Calculated properties

formula & symmetry & system & method & net μ$_{spin}$ per cell [μB] & maximum atom-resolved spin moment [μB] \\
\hline
InGa3O6 & R3 & Zn substituting for Ga (site 2 of 3), 8.33% Zn & PBEsol & 1 & 0.112 \\